DFT results

Cu2TeS3 in P31m by r2SCAN+rVV10 -> cell volume per atom 23.6 Å³ per atom
KBaCuMn2S4 in Cmme by r2SCAN -> cell volume per atom 22.3 Å³ per atom